Computed values

| crystal | functional | remark | migration barrier on the upper terrace, by hopping [eV] | hopping activation energy along the base of the step [eV] | barrier for adatom descent by rolling over the step edge, from the upper-edge site [eV] | excess energy of the hop-down transition state over the terrace-hop transition state [eV] | push-out barrier for step descent, from the upper edge [eV] | excess energy of the exchange-descent transition state over the terrace-diffusion transition state [eV] |
|---|---|---|---|---|---|---|---|---|
| single Cu adatom at a B-type step on Cu(111) with Ge in every other edge site | DFT (PBEsol) | the same calculation in r2SCAN+rVV10 missed its lab check on barriers; the added element's arrangement is assumed | 0.100 | 0.411 | 0.431 | 0.544 | 0.057 | 0.170 |
| a single Rh adatom at a B step (with a triangular microfacet), with Ni in every second site of its edge, of Rh(111) | DFT (PBEsol) | the same calculation in r2SCAN+rVV10 missed its lab check on barriers; functionals disagree on its spin; the added element's arrangement is assumed | 0.205 | 0.569 | 0.641 | 0.422 | 0.196 | -0.023 |